1. baddeleyite-type HfO$_2$, As substituting for Hf (As$_\text{Hf}$), net spin 0 μB at charge +1 and 1 μB at charge 0: HSE06 hybrid DFT (remark: one charge is never the lowest (negative U)) ΔQ (+1/0) 4.79 amu^½ Å, maximum ionic displacement between the +1 and 0 charge states 0.50 Å